[DFT (r2SCAN)] Sr2CuFeO3S (P4/nmm): high-frequency edge of the phonon DOS = 669 cm⁻¹, zone-center wavenumber ν_LO of the highest longitudinal mode = 668 cm⁻¹, DOS-weighted average phonon frequency ω_av = 246 cm⁻¹, Debye temperature from the mean phonon frequency = 472 K, largest phonon band gap = 20 cm⁻¹, ZPE = 45.7 meV per atom
[DFT (r2SCAN)] AgGaSiS4 (I-4, no. 82): high-frequency edge of the phonon DOS = 553 cm⁻¹, zone-center wavenumber ν_LO of the highest longitudinal mode = 553 cm⁻¹, DOS-weighted average phonon frequency ω_av = 242 cm⁻¹, Debye temperature from the mean phonon frequency = 465 K, largest phonon band gap = 52 cm⁻¹, ZPE = 45.1 meV per atom